compound & case & method & remark & E$_{act}$ [eV] & barrier for the back reaction of the adsorbed products [eV] \\
\hline
α-cristobalite SiO2(101) with 4.9 single silanols per nm² & reaction O-Zr(C5H5)(NMe2)2* → O-Zr(C5H5)(NMeCH2)* + HNMe2 (hydrogen transfer between ligands; following O-H* + ZrCp(NMe2)3 → O-Zr(C5H5)(NMe2)2* + HNMe2; the grafted Zr is bonded to one O of the surface), 1.63 nm² cell & HSE06-D3(BJ)//r2SCAN+rVV10 & not checked against measurements & 1.48 & 0.88 \\